With HSE06 with spin-orbit coupling where it matters, averaged at 300 K, over all directions, we obtain for ordered Mg3As1.5P0.5 (Ia-3, #206) (carriers: holes) an avg. m_h* at the HSE06 level of 1.29 m_0.

With HSE06 with spin-orbit coupling where it matters, averaged at 300 K, over all directions, we obtain for CaMg2AsP (P3m1) an avg. m_h* at the HSE06 level of 0.55 m_0.